First-principles data

BaRh2 [No. 227] was studied in r²SCAN, where its bulk modulus B equals 105 GPa.
Mg2Ti5C3 [No. 166] was studied in r²SCAN, where its bulk modulus B equals 116 GPa.
Li2ErCuBr6 [No. 5] was studied in GGA-PBEsol, where its bulk modulus B equals 12 GPa.
BaMo4O8(PO4)2 [No. 121] was studied in r²SCAN+U, where its bulk modulus B equals 62 GPa.
V2Ru3Si [No. 164] was studied in r²SCAN, where its bulk modulus B equals 270 GPa.
Within r²SCAN+rVV10, Ba2LaBiO6 [No. 12] is found to have a bulk modulus B of 119 GPa.
YHf2N3 [P-3m1] was studied in r²SCAN, where its bulk modulus B equals 240 GPa.
Within r²SCAN, Zr5NbC6 [No. 12] is found to have a bulk modulus B of 244 GPa.
Within r²SCAN+D4, tetradymite (Bi2Te2S) [R-3m] is found to have a bulk modulus B of 27 GPa.
Within r²SCAN+rVV10, Dy6FeTe2 [P-62m] is found to have a bulk modulus B of 62 GPa.
Ca2ScSbO6 [P21/c] was studied in r²SCAN, where its bulk modulus B equals 163 GPa.
Sc3Ni2 [No. 139] was studied in r²SCAN, where its bulk modulus B equals 89 GPa.